| compound | symmetry | case | theory | remark | result |
|---|---|---|---|---|---|
| NaTmO2 | I41/amd | +3% biaxial strain in the (001) plane, other dimensions held | MACE-MPA-0 (machine-learned potential) | - | energy relative to the unstrained cell 20.38 meV/atom; mean in-plane stress, positive in tension 7.522 GPa |
| monoclinic Al2NiPt | P21 | biaxially strained by +0.8% in the (010) plane | MACE-MPA-0 (machine-learned potential) | - | energy relative to the unstrained cell 1.525 meV/atom; mean in-plane stress, positive in tension 2.204 GPa |
| orthorhombic N8Si6Sr | Imm2 | uniaxial strain ε = -3% along [001] | PET-OMat-S (machine-learned potential) | - | energy relative to the unstrained cell 11.26 meV/atom; uniaxial stress, positive in tension -9.796 GPa |
| Hf3TiO8 | P2/m | +1% biaxial strain in the (100) plane | MACE-MPA-0 (machine-learned potential) | - | energy relative to the unstrained cell 2.223 meV/atom; mean in-plane stress, positive in tension 2.910 GPa |
| BaPbAl4Te8 | P422 | +1.5% biaxial strain in the (001) plane | PBE | - | energy relative to the unstrained cell 2.092 meV/atom; mean in-plane stress, positive in tension 0.644 GPa |
| Co2C | Pnnm | +3.6% biaxial strain in the (001) plane, other dimensions held | PET-OMAD-S (machine-learned potential) | - | energy relative to the unstrained cell 40.09 meV/atom; mean in-plane stress, positive in tension 18.33 GPa |
| hexagonal AgCo2Pd | P-6m2 | uniaxial strain ε = -1.6% along [1-100] | EAM (force field) | - | energy relative to the unstrained cell 1.699 meV/atom; uniaxial stress, positive in tension -2.461 GPa |
| orthorhombic CoMnNiPd | Pmmm | biaxially strained by -0.5% in the (001) plane | MACE-MPA-0 (machine-learned potential) | - | energy relative to the unstrained cell 0.416 meV/atom; mean in-plane stress, positive in tension -1.050 GPa |
| orthorhombic ordered Al0.75In0.25P | Amm2 | uniaxial strain ε = +2.25% along [100] | PET-OMat-S (machine-learned potential) | - | energy relative to the unstrained cell 3.649 meV/atom; uniaxial stress, positive in tension 2.340 GPa |
| diamond (C) | - | biaxially strained by +0.5% in the (111) plane | r2SCAN+D3(BJ) | - | energy relative to the unstrained cell 0.956 meV/atom; mean in-plane stress, positive in tension 6.368 GPa |
| In2AsSb | P3m1 | +3% uniaxial strain along [0001] | PET-OMat-S (machine-learned potential) | - | energy relative to the unstrained cell 7.228 meV/atom; uniaxial stress, positive in tension 2.239 GPa |
| rock-salt MgS | Fm-3m | -1.5% strain along the [001] axis, no transverse cell relaxation | PBEsol | - | energy relative to the unstrained cell 2.010 meV/atom; uniaxial stress, positive in tension -2.528 GPa |
| orthorhombic PdPtSn2 | Pmn21 | +4.5% shear, axes [010] and [100] | PET-OMat-S (machine-learned potential) | - | energy relative to the unstrained cell 8.050 meV/atom; shear stress 2.859 GPa |
| Na6SbBi | P-6m2 | +1% uniaxial strain along [1-100] | r²SCAN | - | energy relative to the unstrained cell 0.350 meV/atom; uniaxial stress, positive in tension 0.370 GPa |
| orthorhombic O4SnZr | Cmmm | biaxially strained by -3% in the (010) plane | r2SCAN+rVV10 | - | energy relative to the unstrained cell 46.57 meV/atom; mean in-plane stress, positive in tension -20.78 GPa |
| bcc Nb | - | biaxially strained by -1% in the (001) plane | SevenNet-l3i5 (machine-learned potential) | - | energy relative to the unstrained cell 2.110 meV/atom; mean in-plane stress, positive in tension -1.851 GPa |
| orthorhombic Nb2O5 | Pmmn | biaxially strained by -2% in the (010) plane | PET-OMat-S (machine-learned potential) | - | energy relative to the unstrained cell 7.634 meV/atom; mean in-plane stress, positive in tension -4.358 GPa |
| monoclinic Si2TaZr | P21/m | uniaxial strain ε = -2.4% along [001] | PET-OMAD-S (machine-learned potential) | - | energy relative to the unstrained cell 5.145 meV/atom; uniaxial stress, positive in tension -3.658 GPa |
| Ge2BiSb3Te8 | Pm | +0.75% biaxial strain in the (001) plane | rev-vdW-DF2 | - | energy relative to the unstrained cell 0.733 meV/atom; mean in-plane stress, positive in tension 0.514 GPa |
| hexagonal B2Ir3Nd | P6/mmm | +2.4% strain along the [11-20] axis, no transverse cell relaxation | MACE-MPA-0 (machine-learned potential) | - | energy relative to the unstrained cell 9.788 meV/atom; uniaxial stress, positive in tension 9.115 GPa |
| hexagonal CaCdPb | P-62m | +2% strain along the [1-100] axis, no transverse cell relaxation | MACE-MPA-0 (machine-learned potential) | - | energy relative to the unstrained cell 1.674 meV/atom; uniaxial stress, positive in tension 0.919 GPa |
| wurtzite MgTe | P63mc | +2.4% biaxial strain in the (11-20) plane, other dimensions held | r2SCAN+rVV10 | - | energy relative to the unstrained cell 9.967 meV/atom; mean in-plane stress, positive in tension 1.931 GPa |
| AlCu | R-3m | +1% biaxial strain in the (10-10) plane | EAM (force field) | - | energy relative to the unstrained cell 2.164 meV/atom; mean in-plane stress, positive in tension 2.566 GPa |
| ZrNbN2 | P4/mmm | +1.2% biaxial strain in the (001) plane | r²SCAN | doubtful | energy relative to the unstrained cell 6.342 meV/atom |
| hexagonal ordered NaMg0.5Cd0.5 | P63/mmc | uniaxial strain ε = +3% along [1-100] | MACE-MPA-0 (machine-learned potential) | - | energy relative to the unstrained cell 1.879 meV/atom; uniaxial stress, positive in tension 0.665 GPa |
| tetragonal Co2FeNi | P4/mmm | biaxially strained by -1% in the (100) plane | PET-OMat-S (machine-learned potential) | - | energy relative to the unstrained cell 1.247 meV/atom; mean in-plane stress, positive in tension -1.954 GPa |
| monoclinic ordered GaP0.125As0.875 | Cm | +5.4% shear, axes [001] and [010] | GFN1-xTB (tight binding) | - | energy relative to the unstrained cell 7.010 meV/atom; shear stress 1.770 GPa |
| rhombohedral S3Sb2 | R-3m | biaxially strained by +0.75% in the (0001) plane | PBE+D3(BJ) | - | energy relative to the unstrained cell 0.878 meV/atom; mean in-plane stress, positive in tension 0.799 GPa |
| Sc4InN5 | C2/m | -0.8% biaxial strain in the (001) plane | PET-MAD-S 1.6 (machine-learned potential) | - | energy relative to the unstrained cell 1.946 meV/atom; mean in-plane stress, positive in tension -3.443 GPa |
| monoclinic HfPtS4 | P2/m | uniaxial strain ε = +2% along [100] | MACE-MPA-0+D3(BJ) (machine-learned potential) | - | energy relative to the unstrained cell 1.266 meV/atom; uniaxial stress, positive in tension 1.001 GPa |
| monoclinic O2Zr | P21/c | biaxially strained by +2.25% in the (001) plane | LDA | - | energy relative to the unstrained cell 14.94 meV/atom; mean in-plane stress, positive in tension 9.141 GPa |
| cubic ordered CdTe0.75Se0.25 | P-43m | (111) in-plane biaxial strain of +3%, no out-of-plane cell relaxation | Stillinger-Weber (force field) | - | energy relative to the unstrained cell 18.59 meV/atom; mean in-plane stress, positive in tension 2.908 GPa |